DFT results

At the GGA-PBE level, La2RuAl8 (space group P4/mmm) shows an E_f of -0.40 eV per atom.

At the GGA-PBE level, Ta5Al2C3 (space group R-3m) shows an E_f of -0.60 eV per atom.